| formula | space group | case | method | remark | result | observed |
|---|---|---|---|---|---|---|
| Y8Bi3SbTe4 | R-3m | neutral B interstitial, 32-atom cell | r2SCAN | - | greatest distance moved by any host atom 0.428 Å | - |
| tetragonal InTe | - | - | r2SCAN | - | a-axis lattice constant 8.602 Å; c-axis length 7.208 Å | a = 8.42, c = 7.12 Å (TlSe type (B37)) |
| Ba2SrRuSb2O6 | P-3m1 | - | MACE-MPA-0 (machine-learned potential) | - | average volume per atom 17 Å³ per atom | - |
| WFe₃Si₂ | P4/mmm | - | PBEsol | doubtful: two programs disagree under PBEsol | real part of the complex refractive index at 589 nm 3.966; absorption index k at 589 nm 3.181; absorption index k at 193 nm 2.080 | - |
| La₄InTe₃ | I4/mmm | lead substitutional on indium, 1 out of 4 | rev-vdW-DF2 | doubtful: it includes the strain energy of another functional's geometry | substitution energy E_sub -0.4 eV | - |
| Ti2Co2NiSi4 | P-3m1 | (11-20) surface, 5.7 Å film | r2SCAN | - | average nearest-neighbor distance 2.261 Å; slab thickness between the outermost nuclei 3.865 Å; shortest nearest-neighbor distance 2.223 Å | - |
| Fe₂CoPdNi₂ | - | film, in (100) orientation,, film thickness ~11 Å, plane indexed on the ordered lattice, Au replacing the outermost Ni atoms | PBEsol | - | density of states within about 0.2 eV of the Fermi energy 0.883 states/eV per atom; degree of spin polarisation around EF -60.08 %; max. atomic spin moment ms 2.991 μB | - |
| Cr₂Rh₃Zn | P4/mmm | (101) slab, thickness t = 8.5 Å | HSE12s | doubtful: it includes the strain energy of another functional's geometry | surface formation energy 1.8 J m-2 | - |
| CaPbTi₂O₆ | P4mm | neutral antisite calcium on the titanium sublattice (site 2 of 2), relative to the pure elements, supercell of 40 atoms | PET-OMat-S (machine-learned potential) | doubtful: it relaxed to a cell whose proportions differ from the given one's by over 8% | defect formation energy 5.4 eV | - |
| Ba₆SSe₅ | C2/m | antimony substitutional on selenium (site 2 of 3), 1 out of 20 | r2SCAN | doubtful | max. atomic spin moment ms 0.593 μB | - |
| La2Zn4SnGe3 | P-4m2 | neutral Ge vacancy (5-fold site), 30-atom cell | PBEsol | - | density of states within about 0.4 eV of the Fermi energy 0.320 states/eV per atom | - |
| ScBi₂S₄Cl | C2/m | - | r²SCAN+D3(BJ)-ATM | - | calculated E_gap 2.2 eV | - |
| SrIr₂As₂ | I4/mmm | - | PET-OMat-S (machine-learned potential) | - | elastic stiffness coefficient c44 6.58 GPa; Poisson's ratio (Voigt–Reuss–Hill average) 0.374 | - |
| ZnPb₃Si₂ | Pn3̄m | - | PBEsol | doubtful | density of states within about 0.4 eV of the Fermi energy 0.504 states/eV per atom | - |
| NbMoN | P3m1 | - | MACE-MPA-0 (machine-learned potential) | - | average volume per atom 13 Å³ per atom | - |
| Ti₂MoPd | P4/mmm | manganese substitutional on molybdenum, 1 out of 8 | r2SCAN | - | density of states within about 0.4 eV of the Fermi energy 0.675 states/eV per atom | - |
| HfMn₄Al | F4̄3m | neutral hafnium vacancy, 24 atoms per supercell | r2SCAN | - | density of states within about 0.4 eV of the Fermi energy 1.097 states/eV per atom; degree of spin polarisation around EF 13.57 %; max. atomic spin moment ms 1.523 μB | - |
| LaScCu₂O₄ | C2/m | - | r2SCAN | - | a-axis lattice constant 6.146 Å; lattice parameter b 3.549 Å; c-axis length 11.40 Å; volumetric mass density 5.006 g/cm³; average nearest-neighbor distance 1.933 Å; average distance from La to its 6 nearest neighbors 2.371 Å | - |
| WSSe | Pm | two-dimensional (2D) nanosheet, thickness of 4 layers | rev-vdW-DF2 | doubtful | ionization potential 5.2 eV | - |
| TiZrO | P3m1 | - | HSE06 | - | density of states within about 0.4 eV of the Fermi energy 0.270 states/eV per atom; Hill-averaged shear modulus GH 115.0 GPa; E_Hill 286.3 GPa; elastic stiffness coefficient c11 343.9 GPa; elastic stiffness coefficient c12 91.04 GPa; elastic stiffness coefficient c13 118.8 GPa | - |
| Sn₆Si₃Ge | Imm2 | - | r2SCAN | - | bulk modulus K 56 GPa | - |
| Sn₃Te₂S₂ | C2/m | - | HSE06 | doubtful: it includes the strain energy of another functional's geometry | enthalpy of formation -0.3 eV/atom | - |
| Mo₂SnS₆ | P3m1 | neutral antisite tin on the sulfur sublattice (site 4 of 6), relative to the pure elements, supercell of 36 atoms | LDA | doubtful: it includes the strain energy of another functional's geometry | defect formation energy 2.7 eV | - |
| NaNbS6 | Cc | - | HSE06 | - | a-axis lattice constant 7.632 Å; lattice parameter b 12.99 Å; c-axis length 7.174 Å | - |